1. Ti2Ru7 [Fmmm], +1.5% uniaxial strain along [001], other dimensions held: HSE mean density of states in a window of roughly ±0.2 eV centred on EF 0.849 states/eV per atom, energy relative to the unstrained structure 3.553 meV/atom, uniaxial stress σ (positive in tension) 5.258 GPa
2. 36H-SiC [P3m1]: DD-RSH-CAM calculated lowest direct bandgap 4.137 eV; vs experiment: SiC (cubic, F-43m): smallest direct gap 6.0 eV (300 K)
3. V₃In [P4/mmm, no. 123]: vdW-DF2 ΘD (elastic) 379.7 K
4. Fe₃AlInSi₃ [P1̄, no. 2], (001)-plane biaxial strain: -1%: GW (G₀W₀@HSE06) (remark: doubtful) calculated bandgap energy 1.16 eV
5. MgLa₂HfO₆ [R3̄, no. 148]: SevenNet-l3i5 (machine-learned potential) heat of formation -3.35 eV per atom
6. ScZnIn₂ [P4/mmm, no. 123]: MACE-MPA-0 (machine-learned potential) G_VRH 33.27 GPa, isotropic Young's modulus in the Voigt–Reuss–Hill (VRH) scheme 84.52 GPa, elastic stiffness coefficient c11 96.27 GPa, elastic stiffness coefficient c12 39.10 GPa, elastic stiffness coefficient c13 45.72 GPa, elastic stiffness coefficient c33 98.47 GPa
7. MgIn2SiSn2 [Ibam], on the lattice of MgIn2GaSn2: HSE calculated bandgap energy 0.00 eV
8. AgAlSe₂ (silver aluminum diselenide) [Pna2₁, no. 33]: DD-RSH-CAM calculated lowest direct bandgap 2.998 eV; vs experiment: AgAlSe2 (chalcopyrite, I-42d): band gap 2.55 eV
9. CsCl-type NiMn, (001)-plane biaxial strain: +1%: OFR2 total magnetic moment per atom 2.23 μB per atom
10. HgCN₂ (mercuric cyanamide) [R3̄m, no. 166]: GLLB-SC conduction-band effective mass 0.53 mₑ
11. CoPtPd₂ [Pmm2, no. 25]: GGA-PBEsol calculated density 14.02 g/cm3, average nearest-neighbour interatomic distance 2.637 Å, lattice parameter along the a axis 2.695 Å, lattice constant b 3.769 Å, lattice parameter c 5.443 Å, minimum distance from Pt to any other atom 2.608 Å
12. CoAu₃In₄ [P3̄m1, no. 164]: DFT-LDA calculated bandgap energy 0.00 eV
13. Ag₅Sn₂ [P4/mmm, no. 123]: GGA-PBEsol heat of formation 0.05 eV per atom
14. NiCuSn [Imma, no. 74], pressure: 4.5 GPa: optB88-vdW calculated bandgap energy 0.00 eV
15. CS₂ (carbon disulphide) [Cmce, no. 64], pressure: 1 GPa: rev-vdW-DF2 (remark: doubtful: two programs disagree under rev-vdW-DF2) conduction-band effective mass 0.77 mₑ
16. Co₇Au₂ [P3̄1m, no. 162]: rMS-RPBEl total magnetic moment per atom 1.39 μB per atom
17. Au2GeSe3 [Cmc21], +1.5% biaxial strain in the (100) plane: SevenNet-l3i5+D3(BJ) (machine-learned potential) energy relative to the unstrained structure 1.365 meV/atom, average in-plane stress (σxx + σyy)/2 (tensile > 0) 0.592 GPa
18. CsUZrTe₅ [Pmma, no. 51], +2.25% shear deformation between [001] and [010]: HISS calculated bandgap energy 0.00 eV
19. Y₂AuMg [Fm3̄m, no. 225], in the Y₂AuZn lattice: HSE mean density of states in a window of roughly ±0.2 eV centred on EF 0.546 states/eV per atom, average vF 5.369 10⁵ m/s
20. Ba₆Ni₅Se₁₅ [R32, no. 155]: r²SCAN calculated density 5.667 g/cm3, average nearest-neighbour interatomic distance 2.608 Å, lattice parameter along the a axis 12.06 Å, lattice parameter c 16.05 Å, first-shell ⟨d⟩ at the Se site 2.451 Å
21. AgCuS (copper silver sulfide) [Cmcm, no. 63], (001)-plane biaxial strain: -1%: r²SCAN (remark: without LO-TO splitting) top zone-centre optical mode 303 cm⁻¹
22. Hg2Zn3S5 [R3m], -3% uniaxial strain along [1-100], other dimensions held: HSE average nearest-neighbour interatomic distance 2.366 Å, minimum distance from S to its nearest neighbors 2.316 Å, d_max from S to its first coordination shell 2.519 Å
23. CaYCo2Si [Imm2]: r²SCAN B0 80 GPa
24. SeS (selenium monosulfide) [P1, no. 1], (001)-plane biaxial strain: +2%: HSE06+D3 conduction-band effective mass 0.82 mₑ